First-principles data

HSE06 ΔSCF on r2SCAN geometries gives In_Sn in rutile tin dioxide (charge -1, atom: Sn with 6 O at 2.03 to 2.08 Å, 3.2 Å from the defect) (remark: such values missed their lab check, which had only other elements) a change in tin 3d binding energy from its perfect-crystal value of -0.52 eV.